1. Ir(Me-amd)(CO)2 adsorbed on Ir(111) precovered with 7.4 Si per nm², 1.61 nm² cell, Me-amd: N,N'-dimethylacetamidinate: optB88-vdW//rev-vdW-DF2 (remark: the same calculation in rev-vdW-DF2 missed its lab check on clean surfaces; the surface itself rearranges; it binds differently on the clean surface) change in adsorption energy relative to the clean surface (positive = weaker binding) 0.25 eV